r2SCAN+rVV10 gives the (102) surface of CdIn<sub>2</sub>GeP<sub>4</sub> (I-4, tetragonal) (remark: may be polar) a γ<sub>surf</sub> of 0.95 J m⁻². r2SCAN meta-GGA gives Fe<sub>2</sub>Co (I4/mmm, tetragonal) a ρ of 8.22 g/cc, an E<sub>hull</sub> (compound itself excluded from the hull) of -1 meV atom⁻¹, a cohesive energy of 4.84 eV atom⁻¹ and a DOS(E<sub>F</sub>) of 0.30 per eV per atom. an estimate of Ce³⁺'s light (r2SCAN+U ΔSCF and a learned potential's force constants) predicts that CaSnN2 (P63/mmc) has an estimated Ce³⁺ Stokes shift of 0.22 eV and an estimated spectral width of each of the two luminescence bands of trivalent cerium at 300 K of 210 meV. r2SCAN+rVV10 predicts that the (110) surface of Lu2Si2O7 (C2/m) has a γ<sub>surf</sub> of 1.34 J m⁻². r2SCAN+D4 gives orthorhombic GeS (Pnma) a ρ of 3.99 g/cc and an E<sub>hull</sub> (compound itself excluded from the hull) of 32 meV atom⁻¹. Measurements on it find a density of 4.24 g/cm³ (single crystal, 298 K). r2SCAN meta-GGA gives the (210) surface of Ba<sub>2</sub>IrTaO<sub>6</sub> (Fm-3m, cubic) a γ<sub>surf</sub> of 1.49 J m⁻². r2SCAN+rVV10 gives the (122) surface of ordered Ga<sub>0.5</sub>Al<sub>0.5</sub>Sb (Pmn2<sub>1</sub>, orthorhombic) a γ<sub>surf</sub> of 0.73 J m⁻². r2SCAN meta-GGA gives HfAuIn (P63mc) a ρ of 13.10 g/cc, an E<sub>hull</sub> (compound itself excluded from the hull) of 98 meV atom⁻¹, a cohesive energy of 4.49 eV atom⁻¹ and a DOS(E<sub>F</sub>) of 0.20 per eV per atom. r2SCAN+rVV10 predicts that ordered HgIn<sub>0.5</sub>Ga<sub>0.5</sub> (I-42d, tetragonal) has a ΔH<sub>f</sub> of 0.07 eV atom⁻¹. r2SCAN meta-GGA predicts that Mg<sub>2</sub>Ti<sub>3</sub>Pd<sub>17</sub>Au<sub>6</sub> (R-3m, rhombohedral) has a ρ of 12.20 g/cc, an E<sub>hull</sub> (compound itself excluded from the hull) of 27 meV atom⁻¹, a cohesive energy of 4.31 eV atom⁻¹ and a DOS(E<sub>F</sub>) of 0.41 per eV per atom. r2SCAN meta-GGA gives W<sub>2</sub>ReGa (P4/nmm, tetragonal) a bulk modulus B of 277 GPa. r2SCAN meta-GGA gives V<sub>18</sub>Si<sub>18</sub>As<sub>17</sub>Te (Cmm2, orthorhombic) a ρ of 6.04 g/cc, an E<sub>hull</sub> (compound itself excluded from the hull) of 31 meV atom⁻¹, a cohesive energy of 4.49 eV atom⁻¹ and a DOS(E<sub>F</sub>) of 0.18 per eV per atom.